r2SCAN on r2SCAN+rVV10 geometries run on unsupported 3-cation-layer (111) slab cleaved from ferroelectric o-Hf0.5Zr0.5O2 (Pca21), polar axis along c, alternating Hf and Zr planes, 4 H2O adsorbed per 45 Å² surface cell on each side (remark: the same calculation in r2SCAN+rVV10 missed its lab check; includes the effect of the field from its faces' net charge) finished: adsorption energy per H2O relative to the bare film (negative if favorable) = -1.155 eV
LDA on r2SCAN+rVV10 geometries run on unsupported 5-cation-layer (111) slab cleaved from ferroelectric o-HfO2 (Pca21), polar axis [001], H2O-covered surfaces (4 H2O/45 Å² each) (remark: the same calculation in r2SCAN+rVV10 missed its lab check; includes the effect of the field from its faces' net charge) finished: adsorption energy per H2O relative to the bare film (negative if favorable) = -1.578 eV
r2SCAN+rVV10 run on unsupported 8-cation-layer (011) slab cleaved from ferroelectric o-ZrO2 (Pca21), [001] polar axis, 1×2 in-plane cell, 1 OH⁻ per 76 Å² cell bound to the positive side, each balanced by one H⁺ bound to the negative side (remark: not checked against measurements; includes the effect of the field from its faces' net charge; rough, as the bare film leaves this phase) finished: reaction energy relative to the bare film per pair of charges added to the surfaces, with uptake of H2O (negative if favorable) = 0.205 eV